DFT results

When a gain peak (mostly the antisymmetric deformation of CH3 bonded to C; the lower in wavenumber of 2 such) in the infrared difference spectrum (after less before, reacting groups only, field normal to the surface, 20 cm-1 line width) of the step O-H* + Hf(MeCp)2Me(OMe) → O-Hf(MeCp)2Me* + MeOH on α-cristobalite SiO₂(101) surface with 4.9 single silanol groups per nm² (in-plane cell area of 1.6 nm²) is calculated with r2SCAN+rVV10 (remark: such values missed their lab check in r2SCAN+rVV10; the product may have lower forms), the harm. freq. is 1470 cm^-1.